First-principles data

Crystal, System, Method, Remark, Result
glassy InGaZnO4, "Zn atom (bonded to 4 O; 3.42 Å from the defect) at an O vacancy (charge 0; the missing O was bonded to 1 In, 1 Ga and 2 Zn; nearest metals Zn at 1.5 Å, Ga at 2.0 Å, Zn at 2.3 Å, In at 2.9 Å and Ga at 3.3 Å)", r²SCAN, "such values missed their lab check; a learned potential made the glass; the sign means little, as η is near 1", ⁶⁷Zn NMR quadrupolar coupling parameter C_Q 17.3 MHz; quadrupolar asymmetry 0.94
amorphous oxide of Ga and Zn in the atomic ratio 1:5, "Zn atom (bonded to 4 O at 1.93 to 2.05 Å) (the lower in coupling of 2 such), defect-free quenched configuration #2", LAK on r²SCAN geometries, such values missed their lab check; a learned potential made the glass, ⁶⁷Zn NMR quadrupolar coupling parameter C_Q 20.3 MHz
"In-Ga-Zn oxide (amorphous, 1:3:6 metal atomic ratio)", "Zn atom (bonded to 4 O at 1.91 to 2.05 Å), defect-free quenched configuration #3", r²SCAN, such values missed their lab check; a learned potential made the glass, ⁶⁷Zn NMR quadrupolar coupling parameter C_Q 18.8 MHz; quadrupolar asymmetry 0.73
"In-Ga-Zn oxide (amorphous, 5:1:6 metal atomic ratio)", "Zn atom (bonded to 4 O; 3.04 Å from the defect) at interstitial H (charge +1; as a hydroxyl; nearest metals In at 2.5 Å, In at 2.7 Å, In at 2.7 Å, Zn at 2.8 Å and Zn at 3.0 Å)", HSE06 on r²SCAN geometries, such values missed their lab check; a learned potential made the glass, ⁶⁷Zn NMR quadrupolar coupling parameter C_Q 32.8 MHz
"In-Ga-Zn oxide (amorphous, 1:1:4 metal atomic ratio)", "Zn atom (bonded to 4 O; 3.66 Å from the defect) at an O vacancy (charge 0; the missing O was bonded to 4 Zn; nearest metals Zn at 1.5 Å, Zn at 1.8 Å, Zn at 1.9 Å, Zn at 3.2 Å and Zn at 3.3 Å)", HSE06 on r²SCAN geometries, such values missed their lab check; a learned potential made the glass, ⁶⁷Zn NMR quadrupolar coupling parameter C_Q 10.7 MHz
amorphous oxide of In and Zn in the atomic ratio 1:2, "Zn atom (bonded to 4 O at 1.95 to 2.05 Å), defect-free quenched configuration #1", LAK on r²SCAN geometries, such values missed their lab check; a learned potential made the glass, ⁶⁷Zn NMR quadrupolar coupling parameter C_Q 19.6 MHz
amorphous oxide of Ga and Zn in the atomic ratio 1:2, "Zn atom (bonded to 4 O; 3.48 Å from the defect) at an O vacancy holding one H (charge -1; as H on metal; the missing O was bonded to 4 Zn; nearest metals Zn at 1.6 Å, Zn at 1.8 Å, Zn at 1.9 Å, Zn at 2.1 Å and Zn at 2.9 Å)", r²SCAN, "such values missed their lab check; a learned potential made the glass; it may ionize in a larger cell; metals trap two of the electrons, and in HSE06 such forms are almost never as stable as charge +1", ⁶⁷Zn NMR quadrupolar coupling parameter C_Q 9.2 MHz; quadrupolar asymmetry 0.53
amorphous In-Ga-Zn oxide (In:Ga:Zn = 1:1:2), "Zn atom (bonded to 4 O; 2.72 Å from the defect) at interstitial H (charge -1; as H on metal; nearest metals Ga at 1.7 Å, In at 1.9 Å, Zn at 2.7 Å, In at 3.1 Å and Zn at 3.2 Å)", HSE06 on r²SCAN geometries, such values missed their lab check; a learned potential made the glass; usually not the lowest form at this charge, ⁶⁷Zn NMR quadrupolar coupling parameter C_Q 19.4 MHz
amorphous In-Zn oxide (In:Zn = 1:5), "Zn atom (bonded to 4 O; 3.06 Å from the defect) at an O vacancy holding two H (charge +2; as one H on metal and a hydroxyl; the missing O was bonded to 1 In and 3 Zn; nearest metals Zn at 1.9 Å, Zn at 2.2 Å, In at 2.3 Å, Zn at 2.8 Å and Zn at 3.1 Å)", LAK on r²SCAN geometries, such values missed their lab check; a learned potential made the glass, ⁶⁷Zn NMR quadrupolar coupling parameter C_Q 19.1 MHz
"In-Ga-Zn oxide (amorphous, 2:2:1 metal atomic ratio)", "Zn atom (bonded to 4 O; 3.29 Å from the defect) at interstitial H (charge -1; as H on metal; nearest metals Ga at 1.6 Å, In at 2.5 Å, Zn at 3.3 Å, Zn at 3.3 Å and In at 3.3 Å)", LAK on r²SCAN geometries, such values missed their lab check; a learned potential made the glass; usually not the lowest form at this charge, ⁶⁷Zn NMR quadrupolar coupling parameter C_Q 28.6 MHz
amorphous oxide of In and Zn in the atomic ratio 1:1, "Zn atom (bonded to 5 O; 2.11 Å from the defect) at an O vacancy (charge +2; the missing O was bonded to 3 In and 1 Zn; nearest metals Zn at 2.1 Å, In at 2.2 Å, In at 2.5 Å, In at 2.7 Å and Zn at 3.4 Å)", r²SCAN, such values missed their lab check; a learned potential made the glass, ⁶⁷Zn NMR quadrupolar coupling parameter C_Q -21.2 MHz; quadrupolar asymmetry 0.63
amorphous In-Ga-Zn oxide (In:Ga:Zn = 1:2:1), "Zn atom (bonded to 4 O; 2.35 Å from the defect) at interstitial H (charge -1; as a hydroxyl; nearest metals Ga at 2.3 Å, Zn at 2.3 Å, In at 2.6 Å, Ga at 2.8 Å and Ga at 3.0 Å)", r²SCAN, "such values missed their lab check; a learned potential made the glass; it may ionize in a larger cell; metals trap two of the electrons, and in HSE06 such forms are almost never as stable as charge +1", ⁶⁷Zn NMR quadrupolar coupling parameter C_Q -18.2 MHz; quadrupolar asymmetry 0.89